First-principles data

PBE+D3 run on SnSiO4 (Cmmm), Sb substituting for Sn, 1 in 4 finished: substitution energy = 2.10 eV
PBE run on Mg2Cd4S5Se (P3m1), Au substituting for Mg (next to 1 S and 3 Se), 1 in 6 finished: substitution energy = 3.60 eV
PET-OMat-S (machine-learned potential) run on GaAl₆ (R3̄m), Fe substituting for Al (site 2 of 3), 1 in 24 finished: substitution energy = -0.21 eV
r²SCAN run on GeSi₂N₄ (Imma), C substituting for N (next to 1 Ge and 3 Si), 1 in 16 finished: substitution energy = 3.88 eV
PET-OMAD-S (machine-learned potential) run on Li₂Cu₂SeTe (P4mm), As substituting for Te, 1 in 4 finished: substitution energy = 0.36 eV
PBEsol run on orthorhombic PtSi (Pnma), As substituting for Si, 1 in 16 finished: substitution energy = 1.27 eV
r²SCAN run on LiPdAl₂ (Fm3̄m), Ag substituting for Li, 1 in 8 (remark: doubtful) finished: substitution energy = 1.09 eV
MACE-MPA-0 (machine-learned potential) run on Hf2SSeTe2 (Cm), Br substituting for S (site 2 of 2), 1 in 4 (remark: doubtful: it includes the strain energy of another functional's geometry) finished: substitution energy = 0.41 eV
LDA run on MgInAlO₄ (R3m), Pb substituting for Al, 1 in 4 (remark: doubtful: it includes the strain energy of another functional's geometry) finished: substitution energy = 7.12 eV
r²SCAN+D3(BJ) run on AgGaNBr (R3m), Ge substituting for Ga, 1 in 7 finished: substitution energy = 1.59 eV
SevenNet-l3i5 (machine-learned potential) run on Ba₂LaNbO₆ (C2/m), Cl substituting for O (3-fold site), 1 in 18 finished: substitution energy = 2.30 eV
PBEsol run on ZnCr2O4 (I41/amd), H substituting for O, 1 in 16 (remark: doubtful: it includes the strain energy of another functional's geometry) finished: substitution energy = 4.63 eV
PBE run on ordered Zr₀.₂₅Ti₀.₇₅O₂ (C222), Br substituting for O (site 2 of 3), 1 in 24 finished: substitution energy = 4.69 eV
PBEsol run on K₂Ag₈Te₃Se₃ (Pmm2), Ba substituting for K (19-fold site), 1 in 4 finished: substitution energy = -1.99 eV
PBEsol run on ordered In₀.₈Ga₀.₂Sb (Cm), Pb substituting for In (site 3 of 4), 1 in 12 finished: substitution energy = 0.93 eV
LDA run on Al2PAs (R3m), Zn substituting for Al (next to 3 As and 1 P), 1 in 16 (remark: doubtful: it includes the strain energy of another functional's geometry) finished: substitution energy = 1.30 eV
PBE run on Mg₂CdZnS₄ (I4̄2m), Cu substituting for Zn, under +1.2% of biaxial strain in the (001) plane, 1 in 4 finished: substitution energy = 1.96 eV
LDA run on R8 Si (R-3), Al substituting for Si (site 2 of 2), 1 in 32 (remark: doubtful: it includes the strain energy of another functional's geometry) finished: substitution energy = 0.60 eV
MACE-MPA-0+D3(BJ) (machine-learned potential) run on In₂GaAl₃N₆ (P31m), Zn substituting for In, 1 in 6 finished: substitution energy = 0.22 eV
LAK run on ZnSiN2 (R3m), S substituting for N (next to 1 Si), 1 in 14 (remark: doubtful: it includes the strain energy of another functional's geometry) finished: substitution energy = 2.76 eV
PBE run on Sb₂STe₂, Si substituting for Sb (5-fold site) in a sheet, 1 in 12 finished: substitution energy = 1.04 eV
PBE run on InGaPSb (R3m), Zn substituting for Ga, 1 in 7 finished: substitution energy = -0.20 eV
PBE run on HfTi3O8 (C222), Nb substituting for Ti (site 1 of 2), 1 in 9 (remark: doubtful: it includes the strain energy of another functional's geometry) finished: substitution energy = 1.43 eV
PBEsol run on Ca₃BN₃ (P4/mmm), Si substituting for N (next to 1 B), 1 in 12 finished: substitution energy = 4.70 eV